Computed values

Crystal, Space group, System, Method, "Energy of the N2 dissociation transition state, optimised and evaluated with a machine-learned interatomic potential [eV]", non-dissociative N2 adsorption energy for structures optimised and evaluated with a machine-learning interatomic potential [eV], Machine-learned force field (MLFF) energy of side-by-side N2 dissociation products at MLFF-optimized geometries [eV]
hexagonal Ba2LiP, P6_3/mmc, (0001) face, PET-MAD, 1.16, -1.04, 0.85